First-principles data

AlGa4In2Sb7 [Imm2, No. 44], neutral hydrogen in an interstitial position, 28-atom cell, μi = μi(pure element)
functional: LDA
remark: doubtful: it includes the strain energy of another functional's geometry
energy of formation: 1.0 eV

Pt4La3Ge2 [C2/m, No. 12], neutral vacant lanthanum site (site 1 of 2), 27-atom cell, μi = μi(pure element)
functional: PET-OMAD-S (machine-learned potential)
energy of formation: 4.5 eV